amorphous InGaZnO4 of low density (5.24 g/cm³), In atom (bonded to 5 O at 2.03 to 2.29 Å), defect-free, quenched sample 7
functional: LAK on r2SCAN geometries
remark: such values missed their lab check, which had only other elements; a learned potential made the glass
¹¹⁵In NMR quadrupolar coupling parameter C_Q: -129 MHz

amorphous mixed oxide of indium, gallium and zinc in the atomic proportions 3:1:1, In atom (bonded to 5 O; 2.56 Å from the defect) at interstitial H (charge -1; as H on metal; nearest metals Zn at 1.6 Å, Zn at 1.7 Å, In at 2.6 Å, In at 2.7 Å and In at 3.5 Å)
functional: LAK on r2SCAN geometries
remark: such values missed their lab check, which had only other elements; a learned potential made the glass; usually not the lowest form at this charge; includes a lasting rearrangement of the glass
¹¹⁵In NMR quadrupolar coupling parameter C_Q: -313 MHz

amorphous mixed oxide of indium, gallium and zinc in the atomic proportions 4:2:3, In atom (bonded to 4 O; 3.37 Å from the defect) at an O vacancy (charge 0; the missing O was bonded to 2 In and 2 Zn; nearest metals In at 1.7 Å, In at 2.2 Å, Zn at 2.2 Å, Zn at 2.6 Å and In at 3.4 Å)
functional: HSE06 on r2SCAN geometries
remark: such values missed their lab check, which had only other elements; a learned potential made the glass
¹¹⁵In NMR quadrupolar coupling parameter C_Q: -350 MHz

amorphous mixed oxide of indium, gallium and zinc in the atomic proportions 1:1:2, In atom (bonded to 5 O; 3.24 Å from the defect) at interstitial H (charge -1; as H on metal; nearest metals Ga at 1.6 Å, Zn at 2.1 Å, Zn at 3.0 Å, In at 3.2 Å and Zn at 3.3 Å)
functional: DFT (r2SCAN)
remark: such values missed their lab check, which had only other elements; a learned potential made the glass; usually not the lowest form at this charge; includes a lasting rearrangement of the glass
¹¹⁵In NMR quadrupolar coupling parameter C_Q: -214 MHz
electric field gradient asymmetry parameter: 0.70

amorphous mixed oxide of indium, gallium and zinc in the atomic proportions 2:1:1, In atom (bonded to 6 O; 3.64 Å from the defect) at an O vacancy holding one H (charge -1; as H on metal; the missing O was bonded to 1 In and 2 Ga; nearest metals Ga at 1.8 Å, In at 2.1 Å, Ga at 2.7 Å, In at 3.2 Å and Zn at 3.3 Å)
functional: DFT (r2SCAN)
remark: such values missed their lab check, which had only other elements; a learned potential made the glass; it may ionize in a larger cell; metals trap two of the electrons, and in HSE06 such forms are almost never as stable as charge +1; includes a lasting rearrangement of the glass
¹¹⁵In NMR quadrupolar coupling parameter C_Q: 79 MHz
electric field gradient asymmetry parameter: 0.82

amorphous In-Ga-Zn oxide (In:Ga:Zn = 2:2:1), In atom (bonded to 6 O; 3.49 Å from the defect) at interstitial H (charge +1; as a hydroxyl; nearest metals Zn at 2.4 Å, In at 2.6 Å, In at 2.7 Å, Zn at 2.8 Å and Ga at 2.9 Å)
functional: HSE06 on r2SCAN geometries
remark: such values missed their lab check, which had only other elements; a learned potential made the glass
¹¹⁵In NMR quadrupolar coupling parameter C_Q: -173 MHz

amorphous In2O3, In atom (bonded to 5 O at 2.05 to 2.20 Å), defect-free, quenched sample 4
functional: LAK on r2SCAN geometries
remark: such values missed their lab check, which had only other elements; a learned potential made the glass
¹¹⁵In NMR quadrupolar coupling parameter C_Q: -211 MHz

amorphous In-Ga-Zn oxide (In:Ga:Zn = 10:1:1), In atom (bonded to 6 O at 2.13 to 2.41 Å), defect-free, quenched sample 3
functional: LAK on r2SCAN geometries
remark: such values missed their lab check, which had only other elements; a learned potential made the glass; the sign means little, as η is near 1
¹¹⁵In NMR quadrupolar coupling parameter C_Q: 76 MHz

amorphous In-Ga-Zn oxide (In:Ga:Zn = 4:1:1), In atom (bonded to 5 O; 2.72 Å from the defect) at an O vacancy holding two H (charge +2; as one H on metal and a hydroxyl; the missing O was bonded to 3 In and 1 Zn; nearest metals Zn at 1.9 Å, In at 2.1 Å, In at 2.2 Å, In at 2.4 Å and In at 3.6 Å)
functional: HSE06 on r2SCAN geometries
remark: such values missed their lab check, which had only other elements; a learned potential made the glass
¹¹⁵In NMR quadrupolar coupling parameter C_Q: 334 MHz